{"compound": "CoNb2N3", "space_group": "P-62m, #189", "system": "isolated Ti solute atom", "method": "DFT (r2SCAN)", "E_sol(Ti_Nb) [eV]": -3.89, "solution energy of Ti on the Nb site at saturation [eV]": 0.53, "change in supercell volume on replacing one niobium atom with titanium [Å3]": -2.6}